Calculated properties

According to DFT-r2SCAN, YZnAsO in P4/nmm has a smallest principal value of the conduction-band effective mass tensor of 0.47 m0, a largest principal value of the conduction-band effective mass tensor of 0.97 m0, a CB to CB+1 separation ΔE at the CBM k-point of 0.01 eV, a minimum interband spacing to the next-higher band over near-edge electron states of 0.00 eV, an energy separation between the CBM and the opposite-spin conduction band edge of 0.00 eV and a smallest principal effective mass of holes of 0.29 m0.
At the DFT-r2SCAN level, Ba₄CdO₁₆Sn₁₁ in Pm shows a smallest principal value of the conduction-band effective mass tensor of 1.36 m0, a largest principal value of the conduction-band effective mass tensor of 9.98 m0, a CB to CB+1 separation ΔE at the CBM k-point of 1.68 eV, a minimum interband spacing to the next-higher band over near-edge electron states of 1.26 eV, an energy separation between the CBM and the opposite-spin conduction band edge of 0.00 eV and a smallest principal effective mass of holes of 0.56 m0.
At the DFT-r2SCAN level, Cu₂S₂Se₂SiZn in P1 shows a smallest principal value of the conduction-band effective mass tensor of 0.20 m0, a largest principal value of the conduction-band effective mass tensor of 0.21 m0, a CB to CB+1 separation ΔE at the CBM k-point of 0.58 eV, a minimum interband spacing to the next-higher band over near-edge electron states of 0.50 eV, an energy separation between the CBM and the opposite-spin conduction band edge of 0.00 eV and a smallest principal effective mass of holes of 0.40 m0.
According to DFT-r2SCAN, AgAl₂CuTe₄ in I4̄ has a smallest principal value of the conduction-band effective mass tensor of 0.16 m0, a largest principal value of the conduction-band effective mass tensor of 0.16 m0, a CB to CB+1 separation ΔE at the CBM k-point of 0.50 eV, a minimum interband spacing to the next-higher band over near-edge electron states of 0.43 eV, an energy separation between the CBM and the opposite-spin conduction band edge of 0.00 eV and a smallest principal effective mass of holes of 0.57 m0.